BaSi3In (Fmm2, orthorhombic) was studied in GGA-PBEsol, where its calculated band gap equals 0.0 eV.
Ti2As (P4/nmm, tetragonal) was studied in r²SCAN, where its calculated band gap equals 0.0 eV.
Na2CuAs (Cmcm, orthorhombic) (-1% [001] uniaxial strain) was studied in r2SCANh, where its calculated band gap equals 1.4 eV.
Ca2MgTeO6 (C2/m) was studied in GGA-PBEsol, where its calculated band gap equals 3.1 eV.